Calculated properties

DFT-LDA run on Ta3Br6Cl2, freestanding sheet (remark: doubtful: it includes the strain energy of another functional's geometry) finished: energy of mixing from Ta3Br8 and Ta3Cl8 as such sheets = 11.55 meV/atom
DFT (PBEsol) run on Mg4Ir10CoNiB4 in P4/m finished: calculated band gap = 0.00 eV
PBE+D3(BJ) run on W2MoS3Se3 in Cm finished: volume = 18.7 Å³ per atom
DFT-LDA run on monoclinic InSe in C2/m, sheet, 3 layers finished: mean electron mass = 0.29 electron masses